DFT results

| Compound | Space group | Case | Theory | Remark | ²⁹Si Fermi contact term [MHz] | Silicon-29 dipolar hyperfine coupling constant (A∥ − A_iso)/2 [MHz] |
|---|---|---|---|---|---|---|
| 4H-silicon carbide | P63mc | vanadium substitutional on silicon paired with a chlorine substitutional on carbon, 4H polytype, charge +1, spin 3/2, on the quasi-cubic site of C and the quasi-cubic site of Si, about Cs symmetry, nucleus: Si with 3 C at 1.83 to 1.84 Å, 1 Cl at 2.55 Å and 2 Si at 2.61 to 2.63 Å, 4.05 Å from the atom with the most spin | PBEsol on HSE06 geometries | the isotropic part lacks core polarization | -31.1 | -14.2 |